Ba4Ti3O10 (space group Fmm2), substitutional vanadium impurity at the Ti site (site 1 of 2), substituted fraction x = 1/6
functional: PBEsol
remark: doubtful: the moment doesn't fit the electron count, so bands are partly filled on this k-mesh
total spin magnetic moment of the cell: 0.875 μ_B
maximum spin magnetic moment on a single atom: 0.554 μ_B